Calculated properties

- diamond cubic Si (space group Fd-3m), Zn on Si's site next to Zn on Si's site, charge +1, spin 1/2, about C2h symmetry, nucleus: Si with 4 Si at 2.34 to 2.36 Å, 2.34 Å from the atom with the most spin, mean of 4 alike: HSE06 (remark: probably depends on the cell's size; sensitive to the k-mesh; the isotropic part lacks core polarization) isotropic hyperfine constant a(²⁹Si) 3.47 MHz, anisotropic HF interaction constant b for ²⁹Si (defined by A∥ = a + 2b) -1.94 MHz